Within DFT (r2SCAN), Be_Sc in monoclinic Al₇ScN₈ [Cm] (atomically ordered alloy) is found to have a d_min(Be–N), q = 0 of 1.72 Å and a displacement of Be from the lattice site in charge state 0 of 0.32 Å.

Within DFT (r2SCAN), Be_B in monoclinic Al₇BN₈ [Cm] (atomically ordered alloy) is found to have a d_min(Be–N), q = 0 of 1.69 Å and a displacement of Be from the lattice site in charge state 0 of 0.44 Å.